Calculated properties

hexagonal tantalum ditelluride (P63/mmc) (wavelength: 633, thickness: 10) was studied in r2SCAN, for the best-conducting or the mean polarisation (remark: above a zero of ε1 at 0.81 eV that is too damped to count), where its Epl of the lowest plasmon mode (best-conducting or average polarization) equals 19.47 eV.

monoclinic Hf8C3N2 (C2/m) was studied in r2SCAN, for the best-conducting or the mean polarisation (remark: above a zero of ε1 at 1.40 eV that is too damped to count), where its Epl of the lowest plasmon mode (best-conducting or average polarization) equals 20.92 eV.

orthorhombic Na2PdP (Cmcm) was studied in r2SCAN, for the best-conducting or the mean polarisation, where its Epl of the lowest plasmon mode (best-conducting or average polarization) equals 1.34 eV.

orthorhombic TaNi2Te2 (Pnma) was studied in r2SCAN, for the best-conducting or the mean polarisation (remark: above a zero of ε1 at 0.69 eV that is too damped to count), where its Epl of the lowest plasmon mode (best-conducting or average polarization) equals 18.42 eV.

Within r2SCAN, for the best-conducting or the mean polarisation, tetragonal ScAg2In4 (I4/mmm) is found to have an Epl of the lowest plasmon mode (best-conducting or average polarization) of 11.22 eV.

Within r2SCAN, for the best-conducting or the mean polarisation, tetragonal TmCr4Al8 (I4/mmm) (remark: above a zero of ε1 at 0.26 eV that is too damped to count) is found to have an Epl of the lowest plasmon mode (best-conducting or average polarization) of 16.60 eV.

rhombohedral Mn6Fe7 (R-3m) (wavelength: 633, thickness: 10) was studied in r2SCAN, for the best-conducting or the mean polarisation (remark: above a zero of ε1 at 0.50 eV that is too damped to count), where its Epl of the lowest plasmon mode (best-conducting or average polarization) equals 10.06 eV.

Within r2SCAN, for the best-conducting or the mean polarisation, tetragonal LaPdCuSi2 (I-4m2) (remark: above a zero of ε1 at 2.33 eV that is too damped to count) is found to have an Epl of the lowest plasmon mode (best-conducting or average polarization) of 14.34 eV.

Within r2SCAN+rVV10, for the best-conducting or the mean polarisation, trigonal TaVC (P3m1) (remark: above a zero of ε1 at 0.35 eV that is too damped to count) is found to have an Epl of the lowest plasmon mode (best-conducting or average polarization) of 11.88 eV.

Within r2SCAN, for the best-conducting or the mean polarisation, Hf3ZrBN3 (Pm-3m) (remark: above a zero of ε1 at 2.66 eV that is too damped to count) is found to have an Epl of the lowest plasmon mode (best-conducting or average polarization) of 14.86 eV.

Within r2SCAN+rVV10, for the best-conducting or the mean polarisation, tetragonal Sc2TiN3 (I4/mmm) is found to have an Epl of the lowest plasmon mode (best-conducting or average polarization) of 1.59 eV.

Within r2SCAN, for the best-conducting or the mean polarisation, monoclinic Ba4Nb25O40 (P2/m) (remark: above a zero of ε1 at 0.65 eV that is too damped to count) is found to have an Epl of the lowest plasmon mode (best-conducting or average polarization) of 12.99 eV.

Within r2SCAN, for the best-conducting or the mean polarisation, monoclinic La3Pd7Ge4 (C2/m) (remark: above a zero of ε1 at 1.36 eV that is too damped to count) is found to have an Epl of the lowest plasmon mode (best-conducting or average polarization) of 12.98 eV.

Within r2SCAN, for the best-conducting or the mean polarisation, tetragonal BaPtGaSn2 (I4mm) (remark: above a zero of ε1 at 0.98 eV that is too damped to count) is found to have an Epl of the lowest plasmon mode (best-conducting or average polarization) of 12.62 eV.

Within r2SCAN, for the best-conducting or the mean polarisation, Er2Cu2Pb (Cmmm) is found to have an Epl of the lowest plasmon mode (best-conducting or average polarization) of 13.55 eV.

Within r2SCAN, for the best-conducting or the mean polarisation, orthorhombic Hf5Rh2In4 (Pbam) (remark: above a zero of ε1 at 1.25 eV that is too damped to count) is found to have an Epl of the lowest plasmon mode (best-conducting or average polarization) of 14.28 eV.

Within PBEsol, for the best-conducting or the mean polarisation, kotulskite (PdTe) (P63/mmc) (wavelength: 800, thickness: 10) (remark: above a zero of ε1 at 3.08 eV that is too damped to count) is found to have an Epl of the lowest plasmon mode (best-conducting or average polarization) of 10.53 eV.

Within r2SCAN, for the best-conducting or the mean polarisation, hexagonal PtTi3N2 (P63/mmc) (remark: above a zero of ε1 at 4.28 eV that is too damped to count) is found to have an Epl of the lowest plasmon mode (best-conducting or average polarization) of 12.83 eV.

tetragonal Y4Bi3Te (I4/mmm) was studied in r2SCAN, for the best-conducting or the mean polarisation, where its Epl of the lowest plasmon mode (best-conducting or average polarization) equals 0.87 eV.

Within r2SCAN, for the best-conducting or the mean polarisation, hexagonal Ca5Si7 (P-62m) (remark: above a zero of ε1 at 0.94 eV that is too damped to count) is found to have an Epl of the lowest plasmon mode (best-conducting or average polarization) of 13.90 eV.

Bi2InS4 (R-3m) was studied in r2SCAN+rVV10, for the best-conducting or the mean polarisation (remark: above a zero of ε1 at 0.44 eV that is too damped to count), where its Epl of the lowest plasmon mode (best-conducting or average polarization) equals 16.73 eV.

Within r2SCAN, for the best-conducting or the mean polarisation, rhombohedral Ti5Au2C3 (R-3m) (remark: above a zero of ε1 at 0.38 eV that is too damped to count) is found to have an Epl of the lowest plasmon mode (best-conducting or average polarization) of 11.72 eV.

Within r2SCAN, for the best-conducting or the mean polarisation, orthorhombic Zr3RuO (Cmcm) (remark: above a zero of ε1 at 0.40 eV that is too damped to count) is found to have an Epl of the lowest plasmon mode (best-conducting or average polarization) of 9.96 eV.

Within r2SCAN+rVV10, for the best-conducting or the mean polarisation, orthorhombic GST-415 (Immm) (remark: above a zero of ε1 at 0.79 eV that is too damped to count) is found to have an Epl of the lowest plasmon mode (best-conducting or average polarization) of 5.73 eV.

Within r2SCAN, for the best-conducting or the mean polarisation, tetragonal Mn6Zn2CN (P4/mmm) (wavelength: 633, thickness: 10) (remark: above a zero of ε1 at 0.91 eV that is too damped to count) is found to have an Epl of the lowest plasmon mode (best-conducting or average polarization) of 15.07 eV.

Within r2SCAN, for the best-conducting or the mean polarisation, hexagonal Co2Ge (P63/mmc) (remark: above a zero of ε1 at 0.63 eV that is too damped to count) is found to have an Epl of the lowest plasmon mode (best-conducting or average polarization) of 20.73 eV.

Within r2SCAN, for the best-conducting or the mean polarisation, orthorhombic platinum digermanide (Pnnm) (remark: above a zero of ε1 at 1.62 eV that is too damped to count) is found to have an Epl of the lowest plasmon mode (best-conducting or average polarization) of 17.33 eV.

orthorhombic Nb4SiC2 (Cmcm) was studied in r2SCAN, for the best-conducting or the mean polarisation (remark: above a zero of ε1 at 0.28 eV that is too damped to count), where its Epl of the lowest plasmon mode (best-conducting or average polarization) equals 21.85 eV.

Within r2SCAN, for the best-conducting or the mean polarisation, trigonal ZrTa2C3 (P-3m1) (remark: above a zero of ε1 at 2.26 eV that is too damped to count) is found to have an Epl of the lowest plasmon mode (best-conducting or average polarization) of 22.39 eV.

orthorhombic NdNiGe2 (Cmcm) was studied in r2SCAN, for the best-conducting or the mean polarisation (remark: above a zero of ε1 at 1.96 eV that is too damped to count), where its Epl of the lowest plasmon mode (best-conducting or average polarization) equals 15.82 eV.

Within PBEsol, for the best-conducting or the mean polarisation, tetragonal V5SiB2 (I4/mcm) (wavelength: 350, thickness: 10) (remark: above a zero of ε1 at 0.38 eV that is too damped to count) is found to have an Epl of the lowest plasmon mode (best-conducting or average polarization) of 21.24 eV.

Ti5VC3 (C2/m) was studied in r2SCAN, for the best-conducting or the mean polarisation (remark: above a zero of ε1 at 1.00 eV that is too damped to count), where its Epl of the lowest plasmon mode (best-conducting or average polarization) equals 9.52 eV.